First-principles data

crystal, space group, functional, result
tetragonal YZn6Ga2, #123, r2SCAN, stiffness coefficient c11 164 GPa; stiffness coefficient c12 32.8 GPa; stiffness coefficient c13 63.8 GPa; stiffness coefficient c33 134 GPa; stiffness coefficient c44 43.1 GPa; stiffness coefficient c66 40.9 GPa
orthorhombic MgRhAl4, #51, r2SCAN, stiffness coefficient c11 176 GPa; stiffness coefficient c12 63.4 GPa; stiffness coefficient c13 47.5 GPa; stiffness coefficient c22 135 GPa; stiffness coefficient c23 74.4 GPa; stiffness coefficient c33 167 GPa
cubic Sc6Sn2C, #225, r2SCAN, stiffness coefficient c11 106 GPa; stiffness coefficient c12 70.0 GPa; stiffness coefficient c44 60.3 GPa
orthorhombic ReCoB, #62, r2SCAN, stiffness coefficient c11 531 GPa; stiffness coefficient c12 350 GPa; stiffness coefficient c13 220 GPa; stiffness coefficient c22 433 GPa; stiffness coefficient c23 330 GPa; stiffness coefficient c33 607 GPa
monoclinic La4Al6O15, #15, r2SCAN, stiffness coefficient c11 148 GPa; stiffness coefficient c12 64.9 GPa; stiffness coefficient c13 85.0 GPa; stiffness coefficient c22 135 GPa; stiffness coefficient c23 60.1 GPa; stiffness coefficient c33 114 GPa
monoclinic RbBa2(N3)5, #13, r2SCAN, stiffness coefficient c11 51.2 GPa; stiffness coefficient c12 21.0 GPa; stiffness coefficient c13 19.1 GPa; stiffness coefficient c22 60.6 GPa; stiffness coefficient c23 22.7 GPa; stiffness coefficient c33 61.0 GPa
monoclinic Ba3Pd4Bi2, #12, r2SCAN+rVV10, stiffness coefficient c11 72.1 GPa; stiffness coefficient c12 32.1 GPa; stiffness coefficient c13 41.5 GPa; stiffness coefficient c22 108 GPa; stiffness coefficient c23 49.8 GPa; stiffness coefficient c33 82.9 GPa
monoclinic Mg6GaSn5, #10, r2SCAN, stiffness coefficient c11 72.3 GPa; stiffness coefficient c12 39.5 GPa; stiffness coefficient c13 45.5 GPa; stiffness coefficient c22 68.8 GPa; stiffness coefficient c23 42.5 GPa; stiffness coefficient c33 66.9 GPa
trigonal Hf3ZrBi2P2, #156, r2SCAN, stiffness coefficient c11 181 GPa; stiffness coefficient c12 73.6 GPa; stiffness coefficient c13 89.6 GPa; stiffness coefficient c33 200 GPa; stiffness coefficient c44 104 GPa; stiffness coefficient c14 0.9 GPa
cubic Mg2OsH6, #225, r2SCAN, stiffness coefficient c11 164 GPa; stiffness coefficient c12 43.4 GPa; stiffness coefficient c44 57.8 GPa
triclinic C12H16CoN6O2S2, #2, r2SCAN+rVV10, stiffness coefficient c24 2.7 GPa; stiffness coefficient c25 4.2 GPa; stiffness coefficient c26 -0.7 GPa; stiffness coefficient c34 -2.3 GPa; stiffness coefficient c35 2.0 GPa; stiffness coefficient c36 -0.6 GPa
Li4P2O7, P21/c, r2SCAN, stiffness coefficient c11 112 GPa; stiffness coefficient c12 28.6 GPa; stiffness coefficient c13 51.8 GPa; stiffness coefficient c22 90.7 GPa; stiffness coefficient c23 34.9 GPa; stiffness coefficient c33 121 GPa
trigonal Ba2PdGe6, #164, r2SCAN, stiffness coefficient c11 52.5 GPa; stiffness coefficient c12 18.2 GPa; stiffness coefficient c13 28.4 GPa; stiffness coefficient c33 116 GPa; stiffness coefficient c44 26.6 GPa; stiffness coefficient c14 4.0 GPa
WMoRuPt, Pmmm, r2SCAN, stiffness coefficient c44 208 GPa; stiffness coefficient c55 217 GPa; stiffness coefficient c66 270 GPa
cubic ScRhAgIn, #216, r2SCAN, stiffness coefficient c11 152 GPa; stiffness coefficient c12 113 GPa; stiffness coefficient c44 58.5 GPa
monoclinic Sc6P2S, #14, r2SCAN, stiffness coefficient c44 65.8 GPa; stiffness coefficient c55 43.5 GPa; stiffness coefficient c66 58.0 GPa; stiffness coefficient c15 -5.2 GPa; stiffness coefficient c25 8.9 GPa; stiffness coefficient c35 -34.1 GPa
orthorhombic Sc2Rh4GeSi, #38, r2SCAN, stiffness coefficient c44 86.7 GPa; stiffness coefficient c55 72.6 GPa; stiffness coefficient c66 72.2 GPa
monoclinic Ba2SrIn2Sb4, #12, r2SCAN+rVV10, stiffness coefficient c44 13.9 GPa; stiffness coefficient c55 18.8 GPa; stiffness coefficient c66 21.3 GPa; stiffness coefficient c15 -0.7 GPa; stiffness coefficient c25 -1.8 GPa; stiffness coefficient c35 3.2 GPa
orthorhombic FeHf8Te6, #59, r2SCAN, stiffness coefficient c44 28.7 GPa; stiffness coefficient c55 38.1 GPa; stiffness coefficient c66 49.0 GPa
monoclinic C16H12N4O4Zn, #15, r2SCAN+rVV10, stiffness coefficient c11 80.2 GPa; stiffness coefficient c12 27.8 GPa; stiffness coefficient c13 30.8 GPa; stiffness coefficient c22 38.6 GPa; stiffness coefficient c23 20.9 GPa; stiffness coefficient c33 24.2 GPa
monoclinic Zr5Ti7O24, #7, r2SCAN, stiffness coefficient c11 187 GPa; stiffness coefficient c12 123 GPa; stiffness coefficient c13 91.6 GPa; stiffness coefficient c22 393 GPa; stiffness coefficient c23 174 GPa; stiffness coefficient c33 382 GPa
orthorhombic Hf2ZnN, #63, r2SCAN, stiffness coefficient c11 309 GPa; stiffness coefficient c12 98.9 GPa; stiffness coefficient c13 84.2 GPa; stiffness coefficient c22 276 GPa; stiffness coefficient c23 71.9 GPa; stiffness coefficient c33 389 GPa
monoclinic Ba4SeS3, #10, r2SCAN+rVV10, stiffness coefficient c46 -0.8 GPa
β-ThSiO4, -, r2SCAN, stiffness coefficient c11 325 GPa; stiffness coefficient c12 97.4 GPa; stiffness coefficient c13 99.4 GPa; stiffness coefficient c22 288 GPa; stiffness coefficient c23 113 GPa; stiffness coefficient c33 257 GPa